Calculations on monoclinic Ge$_{4}$SSe$_{2}$Te (Pm) with rev-vdW-DF2 yield a mean atomic volume of 24 Å³/atom.

With rev-vdW-DF2, we obtain for hexagonal VTaN$_{2}$ (P$\bar{6}$) a mean atomic volume of 10 Å³/atom.